{"compound": "bulk tetragonal (P4mm) BaTiO3", "system": "at -3% biaxial strain in its (001) plane", "method": "r2SCAN+rVV10", "remark": "not checked against measurements", "edge a of its 5-atom cell [Å]": 3.846, "edge b of its 5-atom cell [Å]": 3.846, "edge c of its 5-atom cell [Å]": 4.276}
{"compound": "bulk PbTiO3 with the polar tetragonal P4mm structure", "system": "lattice relaxed to vanishing stress", "method": "r2SCAN+rVV10", "remark": "not checked against measurements", "edge a of its 5-atom cell [Å]": 3.879, "edge b of its 5-atom cell [Å]": 3.879, "edge c of its 5-atom cell [Å]": 4.179}